At the DFT (r2SCAN) level, Fe3Co3Pt2 in P-6m2 shows a largest local moment of 3.08 μ_B, a magnetisation μ0M of 1.75 T, an absolute DOS spin polarization at EF of 63 % and a magnetic energy difference ΔE = E_other − EFM (lowest-energy other order) of 45 meV per magnetic atom.

According to DFT (r2SCAN), U2B3C2 in Cmmm has a largest local moment of 1.70 μ_B, a magnetisation μ0M of 0.00 T, an absolute DOS spin polarization at EF of 0.0 % and a magnetic energy difference ΔE = E_other − EFM (lowest-energy other order) of -100 meV per magnetic atom.

According to DFT (r2SCAN), Ba2UTiO6 (barium uranium titanium oxide) in No. 225 has a largest local moment of 1.08 μ_B, a magnetisation μ0M of 0.16 T, an absolute DOS spin polarization at EF of 100 % and a magnetic energy difference ΔE = E_other − EFM (lowest-energy other order) of 8 meV per magnetic atom.

According to r2SCAN+rVV10, Na3GdF6 (sodium gadolinium fluoride) in No. 148 (remark: the magnetic order is undecided) has a largest local moment of 6.83 μ_B, a magnetisation μ0M of 0.54 T and a magnetic energy difference ΔE = E_other − EFM (lowest-energy other order) of 0.0 meV per magnetic atom.

According to r2SCAN+rVV10, MoBr2Cl in No. 59 has a largest local moment of 1.75 μ_B, a magnetisation μ0M of 0.00 T and a magnetic energy difference ΔE = E_other − EFM (lowest-energy other order) of -533.9 meV per magnetic atom.

At the DFT-PBE level, MnPdGa in P63/mmc shows a largest local moment of 3.49 μ_B, a magnetisation μ0M of 0.94 T, an absolute DOS spin polarization at EF of 31 % and a magnetic energy difference ΔE = E_other − EFM (lowest-energy other order) of 5 meV per magnetic atom.

According to DFT-PBE, the Mn-Ni-Ga compound Mn5NiGa3 in No. 12 has a largest local moment of 2.88 μ_B, a magnetisation μ0M of 1.05 T, an absolute DOS spin polarization at EF of 30 % and a magnetic energy difference ΔE = E_other − EFM (lowest-energy other order) of -38 meV per magnetic atom.

At the r2SCAN+U level, Cr3V5O16 (chromium vanadium oxide) in No. 1 shows a largest local moment of 2.37 μ_B, a magnetisation μ0M of 0.53 T and a magnetic energy difference ΔE = E_other − EFM (lowest-energy other order) of 4 meV per magnetic atom.

At the DFT (r2SCAN) level, NaMnNi2P2 (sodium manganese nickel phosphide) in No. 164 shows a largest local moment of 3.50 μ_B, a magnetisation μ0M of 0.00 T, an absolute DOS spin polarization at EF of 0.0 % and a magnetic energy difference ΔE = E_other − EFM (lowest-energy other order) of -8 meV per magnetic atom.

According to r2SCAN+rVV10, Mn2NaAsTe in No. 11 has a largest local moment of 4.14 μ_B, a magnetisation μ0M of 0.00 T and a magnetic energy difference ΔE = E_other − EFM (lowest-energy other order) of -288 meV per magnetic atom.

According to r2SCAN+U, AgCrF6 in R-3 has a largest local moment of 1.89 μ_B and a magnetisation μ0M of 0.12 T.

At the DFT-PBE level, Tl2AgCrF6 (thallium silver chromium fluoride) in No. 225 shows a largest local moment of 2.39 μ_B, a magnetisation μ0M of 0.00 T and a magnetic energy difference ΔE = E_other − EFM (lowest-energy other order) of 0.0 meV per magnetic atom.